Computed values

low-density amorphous structure of InGaZnO4 at 4.75 grams per cubic centimetre, Ga atom (neighbours O at 1.84, 1.84, 1.85 and 1.85 Å; nearest metal Ga at 2.88 Å; 5.58 Å from the defect) at an O vacancy (charge +1; the missing O was bonded to 1 In, 1 Ga and 2 Zn; nearest metals Zn at 2.1 Å, Ga at 2.2 Å, In at 2.4 Å, Zn at 2.9 Å and Zn at 2.9 Å); LAK on r²SCAN geometries (remark: a learned potential made the glass; this form is never the stable one in HSE06); atomic s spin population ρs in the PAW sphere: 0.004 electrons; p-orbital spin population in the atom's PAW sphere: 0.004 electrons; d-orbital spin population in the atom's PAW sphere: 0.001 electrons